Calculated properties

Compound & Symmetry & System & Theory & Remark & Result \\
\hline
TaPd5Al4 & P4/mmm & (110) surface, 4.2 Å film & r2SCAN meta-GGA & doubtful & DOS near E$_F$ (about ±0.2 eV) 0.423 states/eV per atom \\
In3GaAl2N6 & C2 & (100) surface, 5.0 Å film & r2SCAN meta-GGA & - & E$_{vac}$ − E$_{VBM}$ 5.16 eV \\
TiMnO$_4$ & P2$_1$/c & sulfur substitutional on oxygen (S$_\text{O}$) (next to 1 Mn and 2 Ti), 1 in every 24 substituted & AM05 & doubtful: it includes the strain energy of another functional's geometry & ΔE$_{sub}$ 4.34 eV \\
Rb2CaMgBi2 & P-4m2 & neutral Ca-on-Rb antisite, 24-atom cell, from the pure elements & SevenNet-0 (machine-learned potential) & - & formation energy -0.26 eV \\
ordered Ba$_{0.0625}$Sr$_{0.9375}$ & P4/mmm & neutral strontium-site vacancy (V$_\text{Sr}$) (site 3 of 7), Sr-rich limit, 32-atom supercell & MACE-MPA-0 (machine-learned potential) & - & formation energy 0.93 eV \\
zirconium ditelluride & C2/m & (010) face, 11.6 Å slab & HSE06 hybrid DFT & doubtful: it includes the strain energy of another functional's geometry & γ$_{surf}$ 0.79 J m-2 \\
Co3PdNi3 & I4mm & neutral Ni vacancy (next to 8 Co and 4 Ni), 35-atom cell & r2SCAN meta-GGA & - & DOS near E$_F$ (about ±0.4 eV) 0.980 states/eV per atom; spin polarisation of the electronic states near the Fermi level -70.21 %; net spin magnetic moment per cell 40.52 Bohr magnetons; largest on-site spin moment 2.113 Bohr magnetons \\
M-gadolinium niobate & - & europium substitutional on gadolinium (Eu$_\text{Gd}$), 1 in every 4 substituted & GGA-PBEsol & - & lattice parameter along the a axis 7.062 Å; unit-cell edge length b 11.02 Å; lattice constant c 5.088 Å; average distance from the impurity site to the 8 nearest atoms 2.389 Å; relative change in volume per atom 0.161 % \\
Ca6SeTe5 & C2/m & - & GGA-PBEsol & - & directionally averaged hole effective mass (harmonic mean) 0.316 m0 \\
BaSn$_5$Te$_6$ & C2/m & (010) face, 6.8 Å slab & r2SCAN+SOC & - & work function φ 4.70 eV \\
Sc$_6$ZrS$_8$ & Fm-3m & selenium substitutional on sulfur (Se$_\text{S}$) (6-fold site), 1 in every 32 substituted & r2SCAN meta-GGA & doubtful & ΔE$_{sub}$ 0.75 eV \\
MoRhP & Pnma & - & r2SCAN+rVV10 & - & atomic volume 13.5 Å3/atom \\
RbPO$_2$H$_2$ & Pnma & cesium substitutional on rubidium (Cs$_\text{Rb}$), doped with 12.5% cesium & HSE06 hybrid DFT & - & lattice parameter along the a axis 8.247 Å; unit-cell edge length b 6.450 Å; lattice constant c 7.769 Å; average distance from the impurity site to the 13 nearest atoms 3.315 Å; relative change in volume per atom 1.580 % \\
Rb2PtTe2 & C2/m & Fe substituting for Pt, 1 in 7 & r2SCAN+rVV10 & doubtful: it includes the strain energy of another functional's geometry & ΔE$_{sub}$ 1.45 eV \\
PtSSe & Cm & atomically thin sheet, 1L & rev-vdW-DF2 & - & calculated VBM–CBM gap 1.54 eV \\
H$_3$GaNF$_3$ & C2 & zinc substitutional on gallium (Zn$_\text{Ga}$), 1 in every 6 substituted & PET-OMat-S (machine-learned potential) & - & ΔE$_{sub}$ 1.97 eV \\
YIn$_3$N$_4$ & Pm-3m & neutral antisite indium on the yttrium sublattice (In$_\text{Y}$), 32 atoms per supercell, pure elements as reference & PET-OMAD-S (machine-learned potential) & - & formation energy 3.63 eV \\
MgCu2SnSe4 & Pmn21 & (110) surface, 10.6 Å film & PET-OMat-S (machine-learned potential) & - & γ$_{surf}$ 0.22 J m-2 \\
RhNiCu$_2$ & C2/m & (010) face, 6.4 Å slab & HSE06 hybrid DFT & doubtful: it includes the strain energy of another functional's geometry & γ$_{surf}$ 1.25 J m-2 \\
ordered PtS$_{0.75}$Se$_{1.25}$ & Pm & - & DFT-LDA & doubtful: it includes the strain energy of another functional's geometry & E$_{form}$ -0.45 eV atom⁻¹ \\
Hf$_2$MnRh & P4/mmm & neutral antisite rhodium on the manganese sublattice (Rh$_\text{Mn}$), 32 atoms per supercell, pure elements as reference & PET-OMat-S (machine-learned potential) & - & formation energy -1.07 eV \\
TiCr2 & Fd-3m & Rh substituting for Ti, 1 in 8 & DFT-LDA & doubtful: it includes the strain energy of another functional's geometry & ΔE$_{sub}$ 0.54 eV \\
IrNi$_2$Ge$_2$Si & P4mm & - & DFT-LDA & - & atomic volume 13.3 Å3/atom \\
VW$_2$Si$_6$ & C222 & (001) face, 12.9 Å slab & r2SCAN meta-GGA & - & mean NN distance 2.470 Å; extent of the slab's atomic coordinates along the surface normal 10.90 Å; shortest interatomic contact 2.414 Å \\